RPBE run on diffusion of the N vacancy along the Σ13 (31-40) twin boundary in WC-type TaN (remark: not checked against measurements) finished: E_seg relative to the same defect in bulk TaN (negative = bound) = -2.32 eV